{"compound": "Mn3Pd12Bi", "space_group": "P4/mmm, tetragonal", "method": "r²SCAN+SOC", "anisotropy constant K [MJ/m³]": 0.071, "magnetic anisotropy energy (MAE) [meV per magnetic atom]": 0.036}
{"compound": "V3Cr2Ga3", "space_group": "Imm2", "method": "r²SCAN+SOC", "anisotropy constant K [MJ/m³]": 0.21, "magnetic anisotropy energy (MAE) [meV per magnetic atom]": 0.030, "anisotropy field [T]": 2.2, "magnetic hardness parameter": 2.11, "theoretical maximum energy product [kJ/m³]": 12}
{"compound": "Na2CeMnCl8", "space_group": "P2/m", "method": "r²SCAN+SOC", "anisotropy constant K [MJ/m³]": 0.11, "magnetic anisotropy energy (MAE) [meV per magnetic atom]": 0.21}
{"compound": "Ni6Pd5Pt", "space_group": "Immm, orthorhombic", "method": "r²SCAN+SOC", "anisotropy constant K [MJ/m³]": 0.47, "magnetic anisotropy energy (MAE) [meV per magnetic atom]": 0.077, "anisotropy field [T]": 2.1, "magnetic hardness parameter": 1.36, "theoretical maximum energy product [kJ/m³]": 64}
{"compound": "Co6Ge2P", "space_group": "P-62m", "method": "r²SCAN+SOC", "anisotropy constant K [MJ/m³]": 0.11, "magnetic anisotropy energy (MAE) [meV per magnetic atom]": 0.012, "anisotropy field [T]": 0.44, "magnetic hardness parameter": 0.60, "theoretical maximum energy product [kJ/m³]": 78}
{"compound": "Rh2CrGa", "space_group": "Fm-3m, cubic", "method": "r²SCAN+SOC", "anisotropy constant K [MJ/m³]": 0.057, "magnetic anisotropy energy (MAE) [meV per magnetic atom]": 0.019}
{"compound": "Ni2Cu", "space_group": "I4/mmm", "method": "r²SCAN+SOC", "anisotropy constant K [MJ/m³]": -1.15, "magnetic anisotropy energy (MAE) [meV per magnetic atom]": -0.12}
{"compound": "Fe6Pd5Pt", "space_group": "Immm, orthorhombic", "method": "r²SCAN+SOC", "anisotropy constant K [MJ/m³]": 2.38, "magnetic anisotropy energy (MAE) [meV per magnetic atom]": 0.41, "anisotropy field [T]": 4.0, "magnetic hardness parameter": 1.16, "theoretical maximum energy product [kJ/m³]": 444}
{"compound": "Sc2Ni9Sn", "space_group": "P4/mmm, tetragonal", "method": "r²SCAN+SOC", "anisotropy constant K [MJ/m³]": 0.028, "magnetic anisotropy energy (MAE) [meV per magnetic atom]": 0.0033}
{"compound": "Ni5RhGa2", "space_group": "Pbam, orthorhombic", "method": "r²SCAN+SOC", "anisotropy constant K [MJ/m³]": 0.080, "magnetic anisotropy energy (MAE) [meV per magnetic atom]": 0.0077}
{"compound": "Nb2Mn3Ge", "space_group": "R-3m", "method": "r²SCAN+SOC", "anisotropy constant K [MJ/m³]": 0.35, "magnetic anisotropy energy (MAE) [meV per magnetic atom]": 0.065}
{"compound": "ordered MnAs0.75P0.25", "space_group": "Pmm2, orthorhombic", "method": "r²SCAN+SOC", "anisotropy constant K [MJ/m³]": 0.0015}
{"compound": "Fe14CoGa", "space_group": "Cmmm, orthorhombic", "method": "r²SCAN+SOC", "anisotropy constant K [MJ/m³]": 0.43, "magnetic anisotropy energy (MAE) [meV per magnetic atom]": 0.034, "anisotropy field [T]": 0.45, "magnetic hardness parameter": 0.31, "theoretical maximum energy product [kJ/m³]": 697}
{"compound": "NiRh2Pd2", "space_group": "P-3m1, trigonal", "method": "r²SCAN+SOC", "anisotropy constant K [MJ/m³]": 1.59, "magnetic anisotropy energy (MAE) [meV per magnetic atom]": 0.23, "anisotropy field [T]": 6.1, "magnetic hardness parameter": 2.16, "theoretical maximum energy product [kJ/m³]": 86}
{"compound": "CrAl5", "space_group": "R-3c", "method": "r²SCAN+SOC", "anisotropy constant K [MJ/m³]": -0.013, "magnetic anisotropy energy (MAE) [meV per magnetic atom]": -0.0074}
{"compound": "K2MnSnBr6", "space_group": "R-3", "method": "r²SCAN+SOC", "anisotropy constant K [MJ/m³]": 0.0032, "magnetic anisotropy energy (MAE) [meV per magnetic atom]": 0.0064}
{"compound": "YMnIr", "space_group": "Imma, orthorhombic", "method": "r²SCAN+SOC", "anisotropy constant K [MJ/m³]": 1.88, "magnetic anisotropy energy (MAE) [meV per magnetic atom]": 0.63}
{"compound": "LaCoNiP2", "space_group": "I-4m2", "method": "r²SCAN+SOC", "anisotropy constant K [MJ/m³]": 0.14, "magnetic anisotropy energy (MAE) [meV per magnetic atom]": 0.072, "anisotropy field [T]": 1.4, "magnetic hardness parameter": 1.69, "theoretical maximum energy product [kJ/m³]": 13}
{"compound": "V3Cr3Si2", "space_group": "Pmm2, orthorhombic", "method": "r²SCAN+SOC", "anisotropy constant K [MJ/m³]": 0.015, "magnetic anisotropy energy (MAE) [meV per magnetic atom]": 0.0045}
{"compound": "ScTiIn", "space_group": "Cmcm, orthorhombic", "method": "r²SCAN+SOC", "anisotropy constant K [MJ/m³]": 0.027, "magnetic anisotropy energy (MAE) [meV per magnetic atom]": 0.011}
{"compound": "CrCoB", "space_group": "Fmmm, orthorhombic", "method": "r²SCAN+SOC", "anisotropy constant K [MJ/m³]": 0.28, "magnetic anisotropy energy (MAE) [meV per magnetic atom]": 0.024, "anisotropy field [T]": 1.7, "magnetic hardness parameter": 1.38, "theoretical maximum energy product [kJ/m³]": 37}
{"compound": "W2NiPt8", "space_group": "C2/m, monoclinic", "method": "r²SCAN+SOC", "anisotropy constant K [MJ/m³]": 0.67, "magnetic anisotropy energy (MAE) [meV per magnetic atom]": 0.69}
{"compound": "YMgCo", "space_group": "P-62m, hexagonal", "method": "r²SCAN+SOC", "anisotropy constant K [MJ/m³]": 0.11, "magnetic anisotropy energy (MAE) [meV per magnetic atom]": 0.042}
{"compound": "Cs3VCl6·4H2O", "space_group": "Immm", "method": "r²SCAN+SOC", "anisotropy constant K [MJ/m³]": 0.00, "magnetic anisotropy energy (MAE) [meV per magnetic atom]": 0.00}
{"compound": "ScV4Ru5", "space_group": "P4/mmm", "method": "r²SCAN+SOC", "anisotropy constant K [MJ/m³]": 0.074, "magnetic anisotropy energy (MAE) [meV per magnetic atom]": 0.016}
{"compound": "TaNiRhGa", "space_group": "I-4m2, tetragonal", "method": "r²SCAN+SOC", "anisotropy constant K [MJ/m³]": 0.52, "magnetic anisotropy energy (MAE) [meV per magnetic atom]": 0.18, "anisotropy field [T]": 6.2, "magnetic hardness parameter": 3.84, "theoretical maximum energy product [kJ/m³]": 9}
{"compound": "Co3Ni2", "space_group": "P4/mmm", "method": "r²SCAN+SOC", "anisotropy constant K [MJ/m³]": 0.50, "magnetic anisotropy energy (MAE) [meV per magnetic atom]": 0.033, "anisotropy field [T]": 0.82, "magnetic hardness parameter": 0.52, "theoretical maximum energy product [kJ/m³]": 464}
{"compound": "MnNi3", "space_group": "Pmmn", "method": "r²SCAN+SOC", "anisotropy constant K [MJ/m³]": 0.21, "magnetic anisotropy energy (MAE) [meV per magnetic atom]": 0.015, "anisotropy field [T]": 0.36, "magnetic hardness parameter": 0.35, "theoretical maximum energy product [kJ/m³]": 319, "lab value": "MnNi3 (L1_2, Pm-3m): magnetic anisotropy constant 0.03 MJ/m³"}
{"compound": "Ti3Fe2Ga3", "space_group": "P-62m, hexagonal", "method": "r²SCAN+SOC", "anisotropy constant K [MJ/m³]": 0.0016, "magnetic anisotropy energy (MAE) [meV per magnetic atom]": 0.0006}
{"compound": "CaCo2In3", "space_group": "Cmcm, orthorhombic", "method": "r²SCAN+SOC", "anisotropy constant K [MJ/m³]": 0.59, "magnetic anisotropy energy (MAE) [meV per magnetic atom]": 0.22, "anisotropy field [T]": 5.0, "magnetic hardness parameter": 2.88, "theoretical maximum energy product [kJ/m³]": 18}
{"compound": "Mn3RhP2", "space_group": "Pmc2_1, orthorhombic", "method": "r²SCAN+SOC", "anisotropy constant K [MJ/m³]": 1.00, "magnetic anisotropy energy (MAE) [meV per magnetic atom]": 0.17, "anisotropy field [T]": 4.0, "magnetic hardness parameter": 1.78, "theoretical maximum energy product [kJ/m³]": 79}
{"compound": "Hf2MoCo", "space_group": "Fm-3m, cubic", "method": "r²SCAN+SOC", "anisotropy constant K [MJ/m³]": 3.54, "magnetic anisotropy energy (MAE) [meV per magnetic atom]": 1.5}